Simulation summary

Compound & Space group & Functional & Average volume per atom [Å³ per atom] \\
\hline
ZnMg$_7$Ge$_4$ & No. 215 & PBEsol+D3(BJ) & 20 \\